Calculated properties

rev-vdW-DF2 run on CH2C(CH2)NH2* → CH2C(CH2)NH* + H* on Al/Cu-terminated η2-CuAl(001) (axes b < c < a) (remark: not checked against measurements) finished: reaction energy (each species adsorbed separately) = -0.38 eV
rev-vdW-DF2 run on bond scission of adsorbed Ni(CH2CHCH2) that gives Ni(CH2CHCH)* and H* on nickel (111) (remark: this method puts whole depositions too far uphill) finished: reaction energy (each species adsorbed separately) = -0.08 eV
r²SCAN+rVV10 run on a-Si3N4 with 4.3 NH2/nm² and 4.3 NH/nm², etch step (*N)2SiF2 + HCl(g) → (*N)SiClF2 + *NH (HCl breaking the Si-N back bond; once the site has reacted with 1 HF), at the Si that starts bonded to F at 1.59, F at 1.60, N at 1.71 and N at 1.73 Å, whose 1.71 Å bond breaks, 1.16 nm² cell (remark: not checked against measurements; its edge-sharing tetrahedra may be unusually reactive; one patch of a glass that a learned potential made; one site of one small amorphous model; the surface is metastable, as it has a lower form) finished: reaction energy (from the separated reactants to the product) = -0.38 eV
r²SCAN on r²SCAN+rVV10 geometries run on non-crystalline TeO2, reaction Te-O + HF → Te-F + H-O of one molecule with one Te-O bond, at one 2.13 Å bond picked as typical, with the attacked Te bonded to 4 O, and the leaving O to 2 Te at an angle of 132° to the bond (remark: the same calculation in r2SCAN+rVV10 missed its lab check on reaction energies; a learned potential made the glass; other bonds change too; the molecule splits at another bond first; the attacked bond doesn't fully break) finished: reaction energy (from the free gas and the empty glass, negative if favourable) = 0.00 eV
r²SCAN+rVV10//rev-vdW-DF2 run on Si2H6* + Cl* → SiH3SiH2* + HCl* reaction on Ni/Si-terminated NiSi(111) predosed to 6.9 Cl per nm², 1.16 nm² cell (remark: not checked against measurements; the layer rearranges into a higher form than its reference, and a lower one may exist) finished: reaction energy (each species adsorbed separately) = 0.18 eV
r²SCAN+rVV10//rev-vdW-DF2 run on reaction Ta(NH3)(Cp)* → Ta(NH2)(Cp)* + H* on N-terminated ε-TaN(10-11) (remark: this method puts whole depositions too far uphill) finished: reaction energy (each species adsorbed separately) = -1.42 eV
rev-vdW-DF2//r²SCAN+rVV10 run on (100) crystal plane of beta-phase ZrF4, as a surface, ligand transfer F* + TiCl4 → Cl* + TiFCl3, which hands Cl to a top Zr atom (originally bonded to 6 F; already with 2 Cl in place of as many F), 1.54 nm² cell (remark: not checked against measurements; other bonds change too) finished: reaction energy (from the separated reactants to the separated products) = 0.20 eV, reaction energy (from the separated reactants to the adsorbed products, before desorption) = -0.63 eV, desorption energy of the gaseous product = 0.83 eV
optB88-vdW//rev-vdW-DF2 run on surface reaction HCOOH* → CHOH* + O* over Ru(10-15) at a chd coverage of 1.2 per nm², 1.69 nm² cell, chd: 1,3-cyclohexadiene (remark: not checked against measurements) finished: reaction energy (each species adsorbed separately) = -0.87 eV
RPBE//rev-vdW-DF2 run on MoO2(HBr)(NH)Br* dissociation to MoO2(NH)Br* + HBr* on β-Mo2N(001) (Mo/N termination) (remark: this method puts whole depositions too far uphill; the program warned about an electronic state) finished: reaction energy (each species adsorbed separately) = -0.03 eV
RPBE//r²SCAN+rVV10 run on fluorinated monoclinic ZrO2(001), with 7.5 bridging F per nm², etch step HBr(g) → Br (on 1 Zr) + H (on 1 O) (HBr splitting its H-Br bond, starting over Zr and O), 1.07 nm² cell (remark: not checked against measurements) finished: reaction energy (from the separated reactants to the product) = -0.47 eV
ωB97M-V//r²SCAN+rVV10 run on otherwise H-covered Si(001)-2×1, reaction Si2Cl6(g) → SiCl3* + SiCl3* (dissociative adsorption) at neighbouring atoms of two dimers in one row (bare Si and bare Si), 2.36 nm² cell (remark: not checked against measurements) finished: reaction energy (from the separated reactants to the product) = -3.54 eV
r²SCAN+rVV10 run on bare GaN(10-10), reaction TiCl4 → TiCl3* + Cl* (dissociative adsorption), 0.99 nm² cell (remark: not checked against measurements; other bonds change too) finished: reaction energy (from the separated reactants to the product) = -3.52 eV
rev-vdW-DF2 run on bond cleavage in Co(CH2CHCH2)(CO)3* yielding Co(CH2CHCH)(CO)3* and H* on the Co/Si-terminated (100) facet of CoSi decorated with Si adatoms at 14.1 nm⁻², 1.56 nm² cell (remark: this method puts whole depositions too far uphill; the surface itself rearranges; an adsorbed state may be short-lived) finished: reaction energy (each species adsorbed separately) = -0.68 eV
RPBE//rev-vdW-DF2 run on reaction Zr(MeCp)2* → Zr(cyclo[C(CH2)CHCHCHCH])(MeCp)* + H* on Al-terminated D023-ZrAl3(110) (remark: this method puts whole depositions too far uphill) finished: reaction energy (each species adsorbed separately) = 0.62 eV
RPBE//rev-vdW-DF2 run on I atom transfer from adsorbed AlFI2 to the Al-terminated NiAl(100) surface, leaving AlFI* (remark: this method puts whole depositions too far uphill) finished: reaction energy (each species adsorbed separately) = -0.22 eV
r²SCAN+rVV10//rev-vdW-DF2 run on the reaction Hf(HN(CH3)2)(N(CH3)2)3(NH2)* → Hf(N(CH3)2)3(NH2)* + HN(CH3)2* on Hf/N-terminated HfN(100) (remark: this method puts whole depositions too far uphill) finished: reaction energy (each species adsorbed separately) = -0.78 eV
optB88-vdW//rev-vdW-DF2 run on elementary reaction TiBr4(ads) + SiH3(ads) → TiBr3(ads) + SiH3Br(ads) on the Si/Ti-terminated (131) surface of C54-TiSi2 in the a < b < c setting (remark: this method puts whole depositions too far uphill) finished: reaction energy (each species adsorbed separately) = 0.15 eV
rev-vdW-DF2 run on surface step SiH3OC(CF3)(CHC(CF3)(O))* → SiH2OC(CF3)(CHC(CF3)(O))* + H* on the Rh(100) surface (remark: not checked against measurements) finished: reaction energy (each species adsorbed separately) = -1.14 eV
optB88-vdW//rev-vdW-DF2 run on CH3* → CH2* + H* on CH3-precovered Mo(321) (7.2 CH3/nm²), 1.11 nm² cell (remark: not checked against measurements; the search may have missed a lower arrangement of the layer) finished: reaction energy (each species adsorbed separately) = -0.49 eV
r²SCAN+rVV10 run on amorphous SiO2 surface with an OH density of 4.1 nm⁻², etch step (*O)SiF3 + HCl(g) + H2O(g) → *OH + H2O(g) + SiClF3(g) (HCl breaking the last Si-O back bond, with H2O as the proton's relay; once the site has reacted with 2 HF), at a site where one Si atom starts bonded to F at 1.56, F at 1.57, F at 1.57, O at 1.60 Å, 1.45 nm² cell (remark: not checked against measurements; one patch of a glass that a learned potential made; one site of one small amorphous model; the surface is metastable, as it has a lower form) finished: reaction energy (from the separated reactants to the separated products) = 0.35 eV, reaction energy (from the separated reactants to the adsorbed products, before desorption) = -0.42 eV, desorption energy of both gaseous products = 0.77 eV
r²SCAN+rVV10//rev-vdW-DF2 run on the reaction SiHF3* → SiHF2* + F* on Co/Si-terminated CoSi2(110) (remark: not checked against measurements) finished: reaction energy (each species adsorbed separately) = -0.59 eV
RPBE//r²SCAN+rVV10 run on bare InAs(110), etch step (*As)2(*AsF)InF → the surface without it + InF(g) (InF leaving; once the site has reacted with 1 F2), 1.57 nm² cell (remark: not checked against measurements) finished: reaction energy (to the separated products) = 1.15 eV, desorption energy of the gaseous product = 0.88 eV
rev-vdW-DF2//r²SCAN+rVV10 run on otherwise saturated H/Si(001)-(2×1) surface, reaction GeCl3* + H* → GeCl2* + HCl(g) (elimination from an adsorbed fragment; the group's Cl leaves with the other site's H) at neighbouring atoms of two dimers in one row (Ge-GeCl3 and Ge-H), 2.36 nm² cell (remark: not checked against measurements) finished: reaction energy (to the separated products, at the best site found) = 1.22 eV
rev-vdW-DF2//r²SCAN+rVV10 run on ZnF2(110) with one added ZnF2 unit, ligand transfer F* + SiHCl(CH3)2 → Cl* + SiHF(CH3)2, which hands Cl to the added Zn atom (originally bonded to 5 F), 1.65 nm² cell (remark: not checked against measurements; the product has a lower form) finished: reaction energy (from the most strongly bound state found to the separated products) = 1.05 eV